At the HSE06 level, a Si vacancy near the interface of SiO2 on 4H-SiC(11-20) (at a depth of 5.3 Å in the 4H-SiC from interface 2, site bound to 4 C) (remark: one site in one model) shows a net spin moment, q = -1 of 3 μB, a closest C–C distance across the vacancy at charge -1 of 3.31 Å and a Hirshfeld spin moment of the C atom carrying the most spin, charge state -1 of 0.50 μB.

At the HSE06 level, O_i point defect near the interface of a-SiO2 on a-InGaZnO4 (2.9 Å into the amorphous InGaZnO4 from interface 2, bonded to 2 O + 1 Zn at charge +2, bonded to 1 In + 1 Si + 2 Zn at charge -2) (remark: one site in one model) shows a net spin moment, q = 0 of 0.00 μB, a nearest-neighbor distance of the O atom, to O, charge state 0 of 1.449 Å and an IAO partial charge on O (charge state 0) of -0.47 e.